VSe (space group P63/mmc); HSEsol (remark: not the ground state); highest spin moment of any atom 2.669 μB
KGaCr2O8 (space group C2/m), neutral K interstitial, 36-atom cell; DFT (r2SCAN) (remark: doubtful: differences from other cells or methods may come from unequal k-meshes, smearings or other settings); highest spin moment of any atom 0.301 μB
LiRuBi2O6 (space group R3); vdW-DF-cx (remark: not the ground state; doubtful: the moment doesn't fit the electron count, so bands are partly filled on this k-mesh); highest spin moment of any atom 1.670 μB
Cs2KMoF6 (space group Fm-3m); N12; highest spin moment of any atom 2.496 μB
NiTaO4 (space group I41md); mBEEF; highest spin moment of any atom 0.978 μB
Rh2O3(II)-type Fe2O3 (space group Pbcn), Se substituting for O (site 1 of 2), 1 in 24; mBEEF; highest spin moment of any atom 4.154 μB
SrFeO2Cl (space group C2/m), (010) surface, thickness t = 7.8 Å; HSE12s (remark: not the ground state); highest spin moment of any atom 4.149 μB
Fe2PVO7, (010) thin film, t_film ≈ 8 Å, surface ∥ parent {11-20}_hex, Se replacing the outermost O; DFT (PBEsol); highest spin moment of any atom 3.375 μB